First-principles data

Crystal  Symmetry  Functional  Result
Sr3O2(PO4)  Cmc2_1  r2SCAN  highest spin moment in any atom-centred sphere 0.44 μB; min E(other magnetic orders) − min E(altermagnetic orders) -9.6 meV per magnetic atom
Na2Li5Sn4  R-3m  r2SCAN  Sn 5s electron count per atom (filled states) 1.6; Sn 5s-band center vs. E_F (occupied states) -7.07 eV; Sn 5p electron count per atom (filled states) 3.3; Sn 5p-band center vs. E_F (occupied states) -1.95 eV